Computed values

formula; system; functional; remark; saddle-point energy with respect to the gaseous reactant [eV]
CH₃CH₂I* → CH₂CH₂I* + H* on Mo(110) already carrying 1.7 × 10¹⁴ C₆H₆/cm²; supercell area of 1.75 nm²; rev-vdW-DF2; "this method missed its lab check on clean surfaces' barriers; any barrier to entering the layer is left out; the saddle is mainly another motion than the bond's breaking; a reactant or product has no intact minimum; further bonds break past the saddle"; -1.30
AlH₃–N(CH₃)₃ bond cleavage in adsorbed AlH₃(N(CH₃)₃) on Ru(0001) precovered by 9.8 O/nm², giving AlH₃* + N(CH₃)₃*; supercell area of 1.02 nm²; r²SCAN+rVV10//rev-vdW-DF2; "the same calculation in rev-vdW-DF2 missed its lab check on clean surfaces' barriers; the barrier may be too high, as the path starts above the reactants' lowest state; any barrier to entering the layer is left out"; -2.52
scission of surface-bound Ir(CH₂CHCH₂)(CO)₃ into surface-bound Ir(CH₂CHCH₂)(CO)₂ and CO on Ir(111) predosed with O to 7.4 atoms/nm²; supercell area of 1.61 nm²; RPBE//rev-vdW-DF2; -; -0.17
reaction Rh(CH2CHCHCH2)(Cp)* → Rh(Cp)* + CH2CHCHCH2* on Rh(111) precovered with 7.6 CO per nm²; supercell area of 1.57 nm²; RPBE//rev-vdW-DF2; "a lower path may have been missed; DFT didn't follow the whole path"; 2.25
the reaction TiCpCl3* → Ti(cyclo[CCHCHCHCH])Cl3* + H* on Si-terminated C54-TiSi2(111) precovered with 17.6 Ti per nm²; 1.36 nm² cell; rev-vdW-DF2; "this method missed its lab check on clean surfaces' barriers; only an estimate, as no saddle converged; further bonds break past the saddle"; -4.07